HfTa16B4C15 (P-3m1) was studied in r²SCAN, where its rigidity modulus equals 230 GPa and its elastic modulus equals 559 GPa. Within HSEsol, Hg3TeS2 (Cc) (remark: without spin-orbit coupling) is found to have a calculated energy gap of 0.06 eV. ScGaO3 (Pnma) was studied in HSEsol, where its calculated direct band gap equals 6.44 eV, its crystallographic density D_x equals 5.54 g/cm3 and its formation energy ΔE_cp relative to the most competing phases equals 57 meV per atom. Within r²SCAN, Ac2ScAlO6 (R-3) is found to have an E_form of -3.72 eV atom⁻¹.